DFT results

formula	space group	case	theory	remark	result
magnesium zinc sulfide (MgZnS<sub>2</sub>)	P-4m2, tetragonal	zinc on the magnesium site, at the defect's most favorable μ limit	r2SCAN with HSE06 band edges	-	formation energy with Fermi level in mid gap -0.05 eV
BaGeTeO6	P312	Ba vacancy	r2SCAN with HSE06 band edges	-	transition level above valence band (+4/+3) 0.67 eV; transition level below conduction band (+4/+3) 4.36 eV; transition level above valence band (-1/-2) 1.94 eV; transition level below conduction band (-1/-2) 3.08 eV
C<sub>3</sub>H<sub>3</sub>InO<sub>6</sub>	P6<sub>3</sub>, hexagonal	chlorine on the oxygen site, Wyckoff position 6c at (0.02, 0.58, 0.76)	HSE	further charges may be stable	transition level above valence band (+1/-1) 3.89 eV; transition level below conduction band (+1/-1) 2.91 eV
2H-Se<sub>2</sub>W	-	oxygen–phosphorus complex (O<sub>Se</sub>–P<sub>Se</sub>)	HSE	-	transition level above valence band (0/-1) 0.12 eV; transition level below conduction band (0/-1) 1.33 eV
tantalum gallium carbide (Ta<sub>4</sub>GaC<sub>3</sub>)	P6<sub>3</sub>/mmc, hexagonal	(10-10)-oriented surface, outermost layer Ga (out of Ta<sub>2</sub>GaC<sub>2</sub>), subsurface 2 Ta (out of Ta<sub>4</sub>C<sub>2</sub>), 2 C (out of Ta<sub>2</sub>GaC<sub>2</sub>), Ta<sub>2</sub>Ga (out of Ta<sub>2</sub>GaC<sub>2</sub>), Ta<sub>2</sub>C<sub>2</sub> (out of Ta<sub>4</sub>C<sub>2</sub>), Ta<sub>2</sub>C<sub>2</sub> (out of Ta<sub>2</sub>GaC<sub>2</sub>) and Ta<sub>2</sub>GaC<sub>2</sub>	r²SCAN	-	tensile surface stress averaged over directions 4.2 N/m
(112) tetragonal AuCsI<sub>3</sub> perovskite surface	-	outermost layer I, subsurface I and Cs<sub>2</sub>Au<sub>2</sub>I<sub>2</sub>	r2SCAN+rVV10	-	tensile surface stress averaged over directions 0.0 N/m
MgHgZn2Se4	I-42m	Mg vacancy, in the growth that favours it most	r2SCAN+rVV10 with HSE06 band edges	further charges may be stable	formation energy with Fermi level in mid gap 1.29 eV
stillwellite-type BGeLaO<sub>5</sub>	P3<sub>1</sub>, trigonal	aluminum on the germanium site	r2SCAN with HSE06 band edges	further charges may be stable	transition level above valence band (0/-1) 1.20 eV; transition level below conduction band (0/-1) 4.89 eV
palladium platinum telluride (PdPtTe<sub>4</sub>)	P2/m, monoclinic	-	r2SCAN+rVV10	-	energy of formation -0.39 eV per atom
(01-12) triple perovskite Ba<sub>3</sub>Nb<sub>2</sub>NiO<sub>9</sub> surface	-	outermost layer half a plane of O, subsurface Ba, from the bulk band edges	r2SCAN+U	-	electron affinity 2.28 eV
LaO<sub>6</sub>PdSb	P312, trigonal	magnesium on the lanthanum site, host decomposition products as atomic reservoirs	r2SCAN with HSE06 band edges	further charges may be stable	formation energy with Fermi level at valence band top (charge +1) 3.50 eV; formation energy with Fermi level at valence band top (charge 0) 3.34 eV; formation energy with Fermi level at valence band top (charge -1) 4.20 eV
β-AgVO3	Cm	interstitial Ag	r2SCAN with HSE06 band edges	further charges may be stable	unpaired electrons (charge +1) 0.00; unpaired electrons (charge 0) 1
copper tin tungsten selenide (Cu<sub>6</sub>SnWSe<sub>8</sub>)	F-43m, cubic	iron on the tin site, at the defect's most favorable μ limit	r2SCAN with HSE06 band edges	further charges may be stable	formation energy with Fermi level at valence band top (charge 0) 0.54 eV; formation energy with Fermi level at valence band top (charge -1) 0.80 eV
N<sub>12</sub>OP<sub>6</sub>Zn<sub>4</sub>	I-43m, cubic	aluminum on the zinc site	HSE	-	transition level above valence band (+1/0) 3.77 eV; transition level below conduction band (+1/0) 0.86 eV; transition level above valence band (0/-1) 3.86 eV; transition level below conduction band (0/-1) 0.78 eV
InSiTe	R-3m	I on Te's site	DD-RSH-CAM	-	transition level above valence band (+1/0) 0.90 eV; transition level below conduction band (+1/0) 0.02 eV
barium phosphide (Ba<sub>3</sub>P<sub>4</sub>)	Fdd2, orthorhombic	(100)-oriented surface, outermost layer P, subsurface P and Ba, from the bulk band edges	r2SCAN+rVV10	-	ionization potential 2.95 eV
tin telluride (SnTe)	Pnma, orthorhombic	tin vacancy, at the defect's most favorable μ limit	r2SCAN+rVV10 with HSE06 band edges	-	formation energy with Fermi level in mid gap 0.55 eV
BaZn(CO3)F2	P63/m	K on Ba's site, in the growth that favours it most	r2SCAN with HSE06 band edges	further charges may be stable	formation energy with Fermi level at valence band top (charge 0) 1.67 eV; formation energy with Fermi level at valence band top (charge -1) 3.06 eV
Ca3Al3NbSi2O14	P321	Ti on Nb's site	DD-RSH-CAM	further charges may be stable	transition level above valence band (0/-1) 2.71 eV; transition level below conduction band (0/-1) 4.97 eV
mikasaite (Fe<sub>2</sub>O<sub>12</sub>S<sub>3</sub>)	-	(01-12)-oriented surface, outermost layer half a plane of O, subsurface O	r2SCAN+U	-	outer atoms move out from slab middle (O) 0.10 Å
magnesium mercury sulfide (MgHg<sub>3</sub>S<sub>4</sub>)	P-43m, cubic	sulfur vacancy	HSE	-	transition level above valence band (+2/0) 1.24 eV; transition level below conduction band (+2/0) 0.13 eV
scandium tungsten oxide (Sc<sub>6</sub>WO<sub>12</sub>)	R-3, rhombohedral	(0001)-oriented surface, outermost layer 3 O, subsurface 3 O and 3 Sc	r²SCAN	-	calculated gap at face 3.63 eV
hafnium oxide (HfO<sub>2</sub>)	Pca2<sub>1</sub>, orthorhombic	scandium–tantalum complex (Sc<sub>Hf</sub>–Ta<sub>Hf</sub>)	PBE0	-	binding energy (positive if they attract) (Sc_Hf(0) + Ta_Hf(+1) → Sc_Hf–Ta_Hf(+1)) 0.10 eV; binding energy (positive if they attract) (Sc_Hf(-1) + Ta_Hf(+1) → Sc_Hf–Ta_Hf(0)) 0.25 eV; binding energy (positive if they attract) (Sc_Hf(-1) + Ta_Hf(0) → Sc_Hf–Ta_Hf(-1)) 0.08 eV; binding energy (positive if they attract) (Sc_Hf(-1) + Ta_Hf(-1) → Sc_Hf–Ta_Hf(-2)) -0.14 eV
9R perovskite BaO<sub>3</sub>Si	-	oxygen vacancy, Wyckoff site 18h, x = 0.14, y = 0.86, z = 0.56	r2SCAN with HSE06 band edges	further charges may be stable	emission width at 300 K (hole capture at charge +1) 0.85 eV